First-principles data

[PBEsol] Ag3Cu4 (I4mm), Zn substituting for Cu (site 2 of 4), 25% Zn: density of states within about 0.4 eV of the Fermi level = 0.292 states/eV per atom
[r²SCAN] Sr2Ga6Al7Si (P1), well-separated dopants: density of states within about 0.4 eV of the Fermi level = 0.254 states/eV per atom, interaction energy of the pair (negative for attraction) = -0.019 eV
[HISS] Zr6PdSn2 (P31m): density of states within about 0.4 eV of the Fermi level = 0.619 states/eV per atom
[HSE06+D3(BJ)] Hf2TiS2Se4 (P-3m1), neutral S vacancy, 36-atom cell (remark: doubtful: the average over energy may be far from the value at the Fermi level itself, and can even change the other way): density of states within about 0.4 eV of the Fermi level = 0.117 states/eV per atom
[HSE06] Ti8GaC4 (C2/m), Mn substituting for Ti (site 2 of 2), 1 in 16: density of states within about 0.4 eV of the Fermi level = 0.408 states/eV per atom
[HISS] Heusler MnFe2Al (Fm-3m), Pt_Al defect, 25% Pt-doped (remark: not the ground state): density of states within about 0.4 eV of the Fermi level = 0.382 states/eV per atom, spin polarisation near the Fermi level = -34.91 %, net spin moment of the cell = 41.56 μB, largest spin moment on one atom = 4.245 μB
[LDA] Nb10Ge7 (P-31m), neutral V_Nb defect (site 2 of 3), supercell size: 34 atoms: density of states within about 0.4 eV of the Fermi level = 0.567 states/eV per atom
[AM05] Ag12GaSn3 (P4/mmm): density of states within about 0.4 eV of the Fermi level = 0.303 states/eV per atom
[HSE06] Nb6Si5 (C2/c), Ta_Nb defect (8-fold site), 1 of 24 replaced: density of states within about 0.4 eV of the Fermi level = 0.403 states/eV per atom
[LDA] Y5Si3 (P63/mcm), Sb_Si defect, 1 of 12 replaced: density of states within about 0.4 eV of the Fermi level = 0.698 states/eV per atom
[r²SCAN] SrPd3P (C2/m): density of states within about 0.4 eV of the Fermi level = 0.402 states/eV per atom
[PBEsol] CuMnZrS4 (Imma), neutral V_Zr defect, supercell size: 28 atoms: density of states within about 0.4 eV of the Fermi level = 0.445 states/eV per atom, spin polarisation near the Fermi level = 16.31 %, net spin moment of the cell = 11.68 μB, largest spin moment on one atom = 2.763 μB
[WC] Y5Ir2Sb (I4/mcm): density of states within about 0.4 eV of the Fermi level = 0.883 states/eV per atom
[HSE06] SrCaPtAl (R3m), Au_Pt defect, 7.69% Au-doped: density of states within about 0.4 eV of the Fermi level = 0.645 states/eV per atom
[r²SCAN] ordered Sn0.5Ge0.1875Si0.3125 (Pm): density of states within about 0.4 eV of the Fermi level = 0.091 states/eV per atom
[r²SCAN] HfZr3Fe4Cu2 (P1): density of states within about 0.4 eV of the Fermi level = 1.000 states/eV per atom, energy of mixing from Zr2Fe2Cu and Hf2Fe2Cu in the C2/c structure = 0.641 meV/atom
[PBEsol] BaSrZn2SiSn (P3m1), neutral V_Zn defect (next to 3 Sn), supercell size: 24 atoms: density of states within about 0.4 eV of the Fermi level = 0.345 states/eV per atom
[r²SCAN] NbGeC2 (P3m1), Ta_Nb defect (site 2 of 4), 8.33% Ta-doped: density of states within about 0.4 eV of the Fermi level = 0.302 states/eV per atom
[PBEsol] Ni5Cu3In4 (P2/m), neutral V_Cu defect (next to 2 Cu, 4 In and 6 Ni), supercell size: 24 atoms: density of states within about 0.4 eV of the Fermi level = 0.526 states/eV per atom
[LDA] CuNbSe3 (R-3): density of states within about 0.4 eV of the Fermi level = 0.470 states/eV per atom
[PBEsol] Pt7Cu2 (P-31m), Ni_Cu defect, 1 of 6 replaced: density of states within about 0.4 eV of the Fermi level = 1.187 states/eV per atom, spin polarisation near the Fermi level = -6.43 %, largest spin moment on one atom = 0.728 μB
[BEEF-vdW] Na2AgPbCl6 (R3), neutral Ag_Na defect (site 2 of 2), supercell size: 30 atoms: density of states within about 0.4 eV of the Fermi level = 0.374 states/eV per atom
[HISS] In (I4/mmm): density of states within about 0.4 eV of the Fermi level = 0.358 states/eV per atom
[PBEsol] Si4C3Ge (Pmn21): density of states within about 0.4 eV of the Fermi level = 0.141 states/eV per atom
[r²SCAN+D3(BJ)] LiIrF6 (R-3): density of states within about 0.4 eV of the Fermi level = 0.422 states/eV per atom, spin polarisation near the Fermi level = -99.66 %, largest spin moment on one atom = 1.038 μB
[r²SCAN+rVV10] TiAu4 (C2/m), Ga substituting for Au, 1 in 24: density of states within about 0.4 eV of the Fermi level = 0.673 states/eV per atom
[optPBE-vdW] Y4CSeS2 (P2/m): density of states within about 0.4 eV of the Fermi level = 0.294 states/eV per atom
[rSCAN] MnCo2Fe3 (P-3m1): density of states within about 0.4 eV of the Fermi level = 0.572 states/eV per atom, spin polarisation near the Fermi level = -55.63 %, largest spin moment on one atom = 3.143 μB
[r²SCAN] Hf6Fe5Ni (Immm): density of states within about 0.4 eV of the Fermi level = 0.564 states/eV per atom, shear modulus (Hill average) = 79.93 GPa, Young's modulus (Hill average) = 208.5 GPa, Poisson's ratio (Hill average) = 0.304, longitudinal speed of sound in a polycrystal = 4.726 km/s, transverse speed of sound in a polycrystal = 2.506 km/s
[LDA] AgCu2 (Fd-3m): density of states within about 0.4 eV of the Fermi level = 0.312 states/eV per atom
[GAM] cubic ReO3 (Pm-3m): density of states within about 0.4 eV of the Fermi level = 0.250 states/eV per atom
[HSE06] MgAg6Bi (P-6m2): density of states within about 0.4 eV of the Fermi level = 0.299 states/eV per atom